Calculated properties

compound	symmetry	system	functional	remark	result
ScTeCl	Pmmn	-	HSE06+D3	-	density 3.955 g/cc; average nearest-neighbor distance 2.646 angstrom; lattice constant a 3.886 angstrom; unit-cell parameter b 5.805 angstrom; length of lattice vector c 7.742 angstrom; ⟨d⟩ from the Te site to its 4 NNs 2.907 angstrom
tetragonal Al4Ni5Mn	P4/mmm	-	PBEsol	-	density 6.449 g/cc; average nearest-neighbor distance 2.477 angstrom; lattice constant a 2.866 angstrom; length of lattice vector c 14.30 angstrom; average first-shell bond length around the Ni site 2.569 angstrom
rhombohedral ordered Sn0.5Si0.5Pb6	R3m	-	r²SCAN	-	density 7.851 g/cc; average nearest-neighbor distance 2.920 angstrom; lattice constant a 4.813 angstrom; length of lattice vector c 83.30 angstrom; ⟨d⟩ from the Pb site to its 4 NNs 2.971 angstrom
orthorhombic Ni2TaB4	Immm	-	r²SCAN	-	density 9.451 g/cc; average nearest-neighbor distance 1.937 angstrom; lattice constant a 3.028 angstrom; unit-cell parameter b 3.182 angstrom; length of lattice vector c 12.46 angstrom; ⟨d⟩ from the Ni site to its 7 NNs 2.194 angstrom
orthorhombic C3H5P3O8	Cmc21	-	rVV10	-	density 2.244 g/cc; average nearest-neighbor distance 1.330 angstrom; lattice constant a 16.63 angstrom; unit-cell parameter b 9.040 angstrom; length of lattice vector c 5.157 angstrom; ⟨d⟩ from the P site to its 2 NNs 1.511 angstrom
orthorhombic Ga2PN	Amm2	-	r2SCAN+rVV10	-	density 4.565 g/cc; average nearest-neighbor distance 1.949 angstrom; lattice constant a 3.599 angstrom; length of lattice vector c 6.106 angstrom; average first-shell bond length around the Ga site 1.897 angstrom
monoclinic AlPd2Ni3	C2/m	-	r²SCAN	-	density 9.259 g/cc; average nearest-neighbor distance 2.501 angstrom; lattice constant a 6.972 angstrom; unit-cell parameter b 4.230 angstrom; length of lattice vector c 5.073 angstrom; ∠(a, c) of the conventional cell 94.36 deg
hexagonal VMo2N	P63/mmc	-	PBEsol	-	density 8.440 g/cc; average nearest-neighbor distance 2.250 angstrom; lattice constant a 2.947 angstrom; length of lattice vector c 13.44 angstrom; ⟨d⟩ from the V site to its 12 NNs 2.847 angstrom
cubic IrBa2O6	Fm-3m	+1.5% biaxial strain in the (110) plane	r²SCAN	-	density 6.743 g/cc; average nearest-neighbor distance 2.086 angstrom; first-shell O bond distance (max.) 1.871 angstrom; perpendicular strain ε⊥ along the (110) normal -1.334 %
tetragonal Mn2PdFeN	P4/mmm	-	PBEsol	-	density 8.498 g/cc; average nearest-neighbor distance 2.061 angstrom; lattice constant a 3.859 angstrom; length of lattice vector c 3.755 angstrom; ⟨d⟩ from the Mn site to its 2 NNs 1.929 angstrom
tetragonal SnAg8	I4/mmm	-	r²SCAN	-	density 10.08 g/cc; average nearest-neighbor distance 2.895 angstrom; lattice constant a 8.809 angstrom; length of lattice vector c 4.166 angstrom; ⟨d⟩ from the Sn site to its 12 NNs 2.966 angstrom
Nb2MoAl	Pm-3m	-	r²SCAN	-	density 7.586 g/cc; average nearest-neighbor distance 2.758 angstrom; lattice constant a 6.466 angstrom
rhombohedral RuFeNa2S6	R-3	-	PBEsol	-	density 3.864 g/cc; average nearest-neighbor distance 2.347 angstrom; lattice constant a 6.532 angstrom; length of lattice vector c 13.79 angstrom; ⟨d⟩ from the S site to its 2 NNs 2.312 angstrom
monoclinic Pb2Se3	C2/c	-	PBEsol	-	density 8.010 g/cc; average nearest-neighbor distance 2.759 angstrom; lattice constant a 9.925 angstrom; unit-cell parameter b 6.457 angstrom; length of lattice vector c 8.984 angstrom; ∠(a, c) of the conventional cell 110.3 deg
cubic CuMg2	Fm-3m	-	r²SCAN	-	density 3.081 g/cc; average nearest-neighbor distance 2.698 angstrom; lattice constant a 6.230 angstrom; min. NN distance for Cu 2.698 angstrom
monoclinic Al2In3Sb3P2	C2/m	-	PBEsol	-	density 6.048 g/cc; average nearest-neighbor distance 2.651 angstrom; lattice constant a 14.47 angstrom; unit-cell parameter b 3.664 angstrom; length of lattice vector c 10.38 angstrom; ∠(a, c) of the conventional cell 124.5 deg
TiCuSiP	P4/nmm	-	r²SCAN	-	density 5.186 g/cc; average nearest-neighbor distance 2.462 angstrom; lattice constant a 3.469 angstrom; length of lattice vector c 9.070 angstrom; ⟨d⟩ from the Ti site to its 12 NNs 2.772 angstrom
Hf2NbVO8F2	Cm	at 4 GPa	r²SCAN	-	density 5.894 g/cc; average nearest-neighbor distance 1.837 angstrom; minimum first-shell distance around Hf 2.001 angstrom; ΔV/V0 -17.50 %
rhombohedral AlLu3Te6	R-3	-	r²SCAN	-	density 6.960 g/cc; average nearest-neighbor distance 2.888 angstrom; lattice constant a 7.357 angstrom; length of lattice vector c 20.12 angstrom; average first-shell bond length around the Lu site 3.074 angstrom
Pb2CdS3	Amm2	-	r²SCAN	-	density 6.827 g/cc; average nearest-neighbor distance 2.688 angstrom; lattice constant a 12.44 angstrom; unit-cell parameter b 4.006 angstrom; length of lattice vector c 12.17 angstrom; average first-shell bond length around the Cd site 2.565 angstrom
monoclinic Mn2Pb2STe3	C2/m	-	r²SCAN	not the ground state	density 7.033 g/cc; average nearest-neighbor distance 2.914 angstrom; lattice constant a 14.14 angstrom; unit-cell parameter b 4.273 angstrom; length of lattice vector c 7.491 angstrom; ∠(a, c) of the conventional cell 101.6 deg
orthorhombic AsSbSTe2	Imm2	-	PBEsol	-	density 6.179 g/cc; average nearest-neighbor distance 2.775 angstrom; lattice constant a 3.898 angstrom; unit-cell parameter b 6.040 angstrom; length of lattice vector c 22.10 angstrom; ⟨d⟩ from the As site to its 6 NNs 2.884 angstrom
A15 Ta3Au	Pm-3n	+1.2% uniaxial strain along [110]	r²SCAN	-	density 17.27 g/cc; average nearest-neighbor distance 2.685 angstrom; minimum first-shell distance around Ta 2.605 angstrom; first-shell Ta bond distance (max.) 3.234 angstrom; mean strain normal to the load axis -0.458 %
hexagonal Ga6Ba5	P-6m2	-	r²SCAN	-	density 5.424 g/cc; average nearest-neighbor distance 3.114 angstrom; lattice constant a 5.955 angstrom; length of lattice vector c 11.02 angstrom; average first-shell bond length around the Ga site 3.140 angstrom